Q: What does HSEsol give for Ba3In2O6 (space group I4/mmm)?
A: The computed min. direct gap is 2.773 eV.

Q: What does SevenNet-l3i5+D3(BJ) (machine-learned potential) give for KYF2I2 (space group R3m)?
A: The second-order elastic constant C44 is 11.25 GPa and the VRH Poisson's ratio is 0.327.

Q: What does r2SCAN give for InGa3N3Sb (space group P3m1) (-1.6% biaxial strain in the (0001) plane)?
A: The electronic density of states near the Fermi level (within about 0.2 eV) is 0.115 states/eV per atom.

Task: estimate the PBE result for Ba2SnTiO6 (space group P4mm).
Answer: E_f -2.64 eV/atom

Task: estimate the HSEsol result for Sc2Ni2N3Cl3 (space group P-6m2).
Answer: maximum spin magnetic moment on a single atom 1.755 Bohr magnetons

Q: What does rev-vdW-DF2 give for MoReS3Se (space group Pmm2) (-2.4% (010) biaxial strain)?
A: The volume per atom is 17.6 A^3/atom.

Q: What does SCAN give for GaAl2P3 (space group P3m1)?
A: The computed min. direct gap is 2.393 eV.

Task: estimate the PET-OMAD-S (machine-learned potential) result for Co3NiSi8 (space group R-3m) (-1% uniaxial strain parallel to [1-100]).
Answer: strain energy 0.899 meV per atom and σ (uniaxial, tension positive) -2.255 GPa